rhombohedral CaMn(BO3)2 [#167], (01-18) surface plane; r2SCAN; adsorption energy of H2O on a metal or metalloid ion: -1.24 eV; adsorption energy of NH3 on a metal or metalloid ion: -1.62 eV; adsorption energy of H2O on a metal or metalloid ion less that of NH3: 0.38 eV
rutile titanium(IV) oxide, (100) surface plane, on: cation; r2SCAN; adsorption energy of H2O on a metal or metalloid ion: -1.18 eV; adsorption energy of NH3 on a metal or metalloid ion: -1.30 eV; adsorption energy of H2O on a metal or metalloid ion less that of NH3: 0.12 eV
α-copper(I) gallium oxide, (11-20) surface plane, on: cation; r2SCAN; adsorption energy of H2O on a metal or metalloid ion: -1.05 eV
triclinic Mn35Sb2O40 [#2], (001) surface plane, on: cation; r2SCAN+U (remark: with the H2O split); adsorption energy of H2O on a metal or metalloid ion: -0.73 eV; adsorption energy of CO on a metal or metalloid ion less that of H2O: 0.42 eV
Ti2O3 [Immm], (130) surface, on: cation, u: Ti 3; r2SCAN+U with 3 eV on Ti (remark: with the H2O split); adsorption energy of H2O on a metal or metalloid ion: -0.98 eV; adsorption energy of CO on a metal or metalloid ion less that of H2O: 0.31 eV
FeSn(BO3)2 [R-3], (01-1) surface, on: cation; r2SCAN+U; adsorption energy of H2O on a metal or metalloid ion: -0.95 eV; adsorption energy of NH3 on a metal or metalloid ion: -1.14 eV; adsorption energy of H2O on a metal or metalloid ion less that of NH3: 0.19 eV
monoclinic MnTi2O6 [#12], (001) surface plane, on: cation; r2SCAN+U; adsorption energy of H2O on a metal or metalloid ion: -1.05 eV; adsorption energy of NH3 on a metal or metalloid ion: -1.52 eV; adsorption energy of H2O on a metal or metalloid ion less that of NH3: 0.47 eV
calcite-type iron(III) borate, (10-14) surface plane, on: cation; r2SCAN+U; adsorption energy of H2O on a metal or metalloid ion: -1.20 eV; adsorption energy of NH3 on a metal or metalloid ion: -1.38 eV; adsorption energy of H2O on a metal or metalloid ion less that of NH3: 0.18 eV
hexagonal perovskite Ba3ZnRu2O9, (10-10) surface plane, on: cation; r2SCAN; adsorption energy of H2O on a metal or metalloid ion: -0.88 eV; adsorption energy of NH3 on a metal or metalloid ion: -0.86 eV; adsorption energy of H2O on a metal or metalloid ion less that of NH3: -0.02 eV
triclinic Hf5Mo3O19 [#2], (100) surface plane, on: cation; r2SCAN; adsorption energy of H2O on a metal or metalloid ion: -1.20 eV; adsorption energy of NH3 on a metal or metalloid ion: -1.51 eV; adsorption energy of H2O on a metal or metalloid ion less that of NH3: 0.30 eV
monoclinic CoGa5O9 [#12], (100) surface plane, on: cation; r2SCAN; adsorption energy of H2O on a metal or metalloid ion: -1.14 eV; adsorption energy of NH3 on a metal or metalloid ion: -1.70 eV; adsorption energy of H2O on a metal or metalloid ion less that of NH3: 0.56 eV
orthorhombic Ti4W6O25 [#36], (110) surface plane, on: cation; r2SCAN+U; adsorption energy of H2O on a metal or metalloid ion: -1.30 eV; adsorption energy of NH3 on a metal or metalloid ion: -1.90 eV; adsorption energy of H2O on a metal or metalloid ion less that of NH3: 0.59 eV
orthorhombic diantimony pentoxide (Sb2O5) [#62], (010) surface plane, on: cation; r2SCAN (remark: with the H2O split); adsorption energy of H2O on a metal or metalloid ion: -1.04 eV
Y2AlIrW2O12 [P21], (103) surface, on: cation; r2SCAN; adsorption energy of H2O on a metal or metalloid ion: -1.72 eV; adsorption energy of NH3 on a metal or metalloid ion: -2.20 eV; adsorption energy of H2O on a metal or metalloid ion less that of NH3: 0.48 eV
CoAlO3 [P21/c], (011) surface, on: cation; r2SCAN (remark: with the H2O split); adsorption energy of H2O on a metal or metalloid ion: -1.48 eV; adsorption energy of H2O on a metal or metalloid ion less that of NH3: 0.37 eV